Task: estimate the r2SCAN meta-GGA result for Nb3CrGaN in No. 198.
Answer: net magnetization 0.00 Bohr magnetons per atom

Task: estimate the r2SCAN meta-GGA result for LaMn2N3 in Immm.
Answer: calculated band gap 0.00 eV